First-principles data

HSE06 predicts that orthorhombic La2NiGa3 intermetallic (space group Pmm2, #25) has an electronic density of states near the Fermi level (within about 0.2 eV) of 0.512 states/eV per atom.

optB86b-vdW gives LaTaGe (space group P4/nmm) (on the lattice of LaZrGe) an electronic density of states near the Fermi level (within about 0.2 eV) of 0.893 states/eV per atom.

HSE06 gives rhombohedral Ta2CoAl3 intermetallic (space group R-3m, #166) an electronic density of states near the Fermi level (within about 0.2 eV) of 0.508 states/eV per atom, a G_Hill of 110.7 GPa, a Hill Young's modulus EH of 277.7 GPa, an elastic stiffness coefficient c11 of 315.7 GPa, an elastic stiffness coefficient c12 of 124.3 GPa and an elastic stiffness coefficient c13 of 112.0 GPa.

PBEsol gives AuTi2As3 (space group P-4m2) an electronic density of states near the Fermi level (within about 0.2 eV) of 0.520 states/eV per atom, a G_Hill of 41.13 GPa, a Hill Young's modulus EH of 111.8 GPa, an elastic stiffness coefficient c11 of 206.9 GPa, an elastic stiffness coefficient c12 of 123.3 GPa and an elastic stiffness coefficient c13 of 81.89 GPa.

PBEsol gives monoclinic Y4BiP2Se (space group P2/m, #10) an electronic density of states near the Fermi level (within about 0.2 eV) of 0.279 states/eV per atom, a G_Hill of 50.43 GPa, a Hill Young's modulus EH of 125.2 GPa, a Poisson's ratio νH in the Hill approximation of 0.241, a polycrystalline P-wave velocity of 4.947 km/s and a vt (polycrystal) of 2.890 km/s.

PBEsol gives hexagonal HfNi6Al intermetallic (space group P-6m2, #187) (remark: doubtful: the average over energy may be far from the value at the Fermi level itself, and can even change the other way) an electronic density of states near the Fermi level (within about 0.2 eV) of 0.919 states/eV per atom.

LDA gives Ti2Sn (space group P-62m) an electronic density of states near the Fermi level (within about 0.2 eV) of 1.174 states/eV per atom.

HSE06 gives TaGe2 (space group P6222) (+1.5% shear strain between [0001] and [1-100]) an electronic density of states near the Fermi level (within about 0.2 eV) of 0.308 states/eV per atom, a strain energy Es of 1.294 meV/atom and a tangential stress of 1.730 GPa.

r²SCAN predicts that orthorhombic Zr2Fe intermetallic (space group Cmcm, #63) has an electronic density of states near the Fermi level (within about 0.2 eV) of 0.875 states/eV per atom, a spin polarization near the Fermi level of 2.35 % and a largest single-site spin moment (m_max) of 1.902 μB.

r2SCAN+D3(BJ) gives V2In (space group I4/mmm) an electronic density of states near the Fermi level (within about 0.2 eV) of 0.629 states/eV per atom, an average vF of 3.842 10⁵ m/s, a Drude plasma energy ħω_p averaged over directions of 4.244 eV, a bare in-plane plasma frequency ωp,ab of 4.961 eV, a directionally averaged resistivity–mean free path product of 11.95 10⁻¹⁶ Ω m² and a basal-plane ρλ of 8.709 10⁻¹⁶ Ω m².

LDA predicts that trigonal InGa2N2As (space group P3m1, #156) (+2.4% biaxial strain parallel to (10-10)) has an electronic density of states near the Fermi level (within about 0.2 eV) of 0.107 states/eV per atom.

SOGGA predicts that tetragonal YC2 (space group I4/mmm) (+2% biaxial strain in the (001) plane, other dimensions held) has an electronic density of states near the Fermi level (within about 0.2 eV) of 0.254 states/eV per atom, an average vF of 9.399 10⁵ m/s, a strain energy Es of 8.702 meV/atom and a ⟨σ∥⟩ (tension positive) of 5.113 GPa.